DFT results

We ran HSE06//r2SCAN+rVV10 on initially bare MgO(100) after substitution of 5.7 O per nm², each by 2 F (1.41 nm² supercell) (remark: a rebuilt layer, which a real surface needn't reach) and found that its shift of the vacuum level from the unmodified surface (against the potential deep in the slab) is -0.11 eV.
We ran HSE06//r2SCAN+rVV10 on Ge(100)-p(2×2) + 6.3 O/nm², adsorbed on the bare buckled-dimer surface (1.28 nm² supercell) (remark: a rebuilt layer, which a real surface needn't reach; r2SCAN+rVV10 missed its lab check on level shifts) and found that its shift of the vacuum level from the unmodified surface (against the potential deep in the slab) is 0.50 eV.
We ran r2SCAN+rVV10 on OH-terminated amorphous HfO2 (6.7 nm⁻² initially) after OH-to-Br exchange of 3.3 nm⁻² (1.20 nm² supercell) (remark: a rebuilt layer, which a real surface needn't reach; one patch of a glass that a learned potential made) and found that its shift of the vacuum level from the unmodified surface (against the potential deep in the slab) is 1.56 eV.
When F adsorbed on clean AlN(10-10), coverage 8.6 nm⁻² (0.93 nm² supercell) is calculated with HSE06//r2SCAN+rVV10 (remark: a rebuilt layer, which a real surface needn't reach), the shift of the vacuum level from the unmodified surface (against the potential deep in the slab) is 1.92 eV.
When initially clean GaN(10-10) with 1.0 adsorbed HF molecules per nm² (0.99 nm² supercell) is calculated with HSE06//r2SCAN+rVV10, the shift of the vacuum level from the unmodified surface (against the potential deep in the slab) is 0.49 eV.
We ran RPBE//r2SCAN+rVV10 on H adsorbed on clean diamond C(100)-2×1 with unbuckled dimers, 23.7 atoms/nm² (1.01 nm² supercell) (remark: a rebuilt layer, which a real surface needn't reach; r2SCAN+rVV10 missed its lab check on level shifts; r2SCAN+rVV10's magnetism here may be an artefact) and found that its shift of the vacuum level from the unmodified surface (against the potential deep in the slab) is -2.73 eV.
When restructured amorphous Al2O3 bearing OH groups, of which 3.6 per nm² have been replaced with chlorine (1.11 nm² supercell) is calculated with r2SCAN+rVV10 (remark: a rebuilt layer, which a real surface needn't reach; one patch of a glass that a learned potential made), the shift of the vacuum level from the unmodified surface (against the potential deep in the slab) is 2.35 eV.
We ran HSE06//r2SCAN+rVV10 on H-terminated Si(100)-(2×1), one H per dimer atom, with 3.4 HCl per nm² adsorbed (1.18 nm² supercell) (remark: a rebuilt layer, which a real surface needn't reach; r2SCAN+rVV10 missed its lab check on level shifts) and found that its shift of the vacuum level from the unmodified surface (against the potential deep in the slab) is 0.54 eV.
We ran rev-vdW-DF2//r2SCAN+rVV10 on rearranged NH2/NH-terminated amorphous Si3N4 after replacement of 2.6 NH2/nm² with Cl (1.16 nm² supercell) (remark: one patch of a glass that a learned potential made) and found that its shift of the vacuum level from the unmodified surface (against the potential deep in the slab) is 0.86 eV.
When initially bare rutile-phase TiO2(110) with O replaced by F (2 F per O) at an areal density of 2.6 O nm⁻² (1.15 nm² supercell) is calculated with RPBE//r2SCAN+rVV10 (remark: sensitive to the slab's thickness), the shift of the vacuum level from the unmodified surface (against the potential deep in the slab) is 0.89 eV.
We ran r2SCAN+rVV10 on hydroxylated wurtzite ZnO(0001), with 5.6 bridging OH per nm², after adsorbing 1.8 HF per nm² (1.08 nm² cell) (remark: a rebuilt layer, which a real surface needn't reach; the polar slab has an unscreened field) and found that its shift of the vacuum level from the unmodified surface (against the potential deep in the slab) is 1.19 eV.
When initially clean bixbyite In2O3(111) with 5.1 O atoms per nm² each replaced by 2 Br (1.78 nm² supercell) is calculated with rev-vdW-DF2//r2SCAN+rVV10 (remark: a rebuilt layer, which a real surface needn't reach), the shift of the vacuum level from the unmodified surface (against the potential deep in the slab) is 1.52 eV.
When initially bare Si0.5Ge0.5(100), with buckled dimers (p(2×2)), after adsorbing 4.9 HF per nm² (1.23 nm² supercell) is calculated with HSE06//r2SCAN+rVV10 (remark: a rebuilt layer, which a real surface needn't reach; one random arrangement of the alloy; r2SCAN+rVV10 missed its lab check on level shifts), the shift of the vacuum level from the unmodified surface (against the potential deep in the slab) is 0.51 eV.
When (0001)-oriented α-quartz SiO2 taken from a bare surface of siloxane bridges to a loading of 0.7 adsorbed HF per nm² (1.44 nm² supercell) is calculated with rev-vdW-DF2//r2SCAN+rVV10 (remark: a rebuilt layer, which a real surface needn't reach), the shift of the vacuum level from the unmodified surface (against the potential deep in the slab) is -0.03 eV.
We ran RPBE//r2SCAN+rVV10 on hydroxylated rutile SnO2(110), with 4.7 terminal OH and 4.7 bridging OH per nm², after replacing 9.3 OH per nm² by F (1.29 nm² supercell) (remark: sensitive to the slab's thickness) and found that its shift of the vacuum level from the unmodified surface (against the potential deep in the slab) is 2.46 eV.
We ran HSE06//r2SCAN+rVV10 on an initially bare amorphous InGaZnO4 slab with 6.0 O/nm² removed and 2 Cl added in place of each (1.16 nm² supercell) (remark: a rebuilt layer, which a real surface needn't reach; one patch of a glass that a learned potential made) and found that its shift of the vacuum level from the unmodified surface (against the potential deep in the slab) is 1.05 eV.
When initially clean GaAs(110) with 2.2 adsorbed HF molecules per nm² (1.35 nm² supercell) is calculated with HSE06//r2SCAN+rVV10 (remark: r2SCAN+rVV10 missed its lab check on level shifts), the shift of the vacuum level from the unmodified surface (against the potential deep in the slab) is 0.61 eV.
We ran r2SCAN+rVV10 on monolayer MoS2 with 5.7 S per nm² replaced by Cl (1.40 nm² supercell) (remark: a rebuilt layer, which a real surface needn't reach) and found that its shift of the vacuum level from the unmodified surface (against the potential deep in the slab) is -0.66 eV.
When Cl adsorbed on clean InP(110), coverage 12.2 nm⁻² (1.47 nm² supercell) is calculated with r2SCAN+rVV10 (remark: a rebuilt layer, which a real surface needn't reach; this method missed its lab check on level shifts), the shift of the vacuum level from the unmodified surface (against the potential deep in the slab) is 1.54 eV.
We ran HSE06//r2SCAN+rVV10 on 4H-SiC(0001), with one H on each top Si atom, after adsorbing 1.0 HF per nm² (0.98 nm² supercell) (remark: a rebuilt layer, which a real surface needn't reach; on the hexagonally stacked one of this polytype's two terraces; r2SCAN+rVV10 missed its lab check on level shifts) and found that its shift of the vacuum level from the unmodified surface (against the potential deep in the slab) is 0.12 eV.
We ran rev-vdW-DF2//r2SCAN+rVV10 on hydroxylated m-ZrO2(-111) (4.5 bridging OH/nm²) after adsorption of 4.5 HF/nm² (1.33 nm² supercell) (remark: a rebuilt layer, which a real surface needn't reach) and found that its shift of the vacuum level from the unmodified surface (against the potential deep in the slab) is 0.58 eV.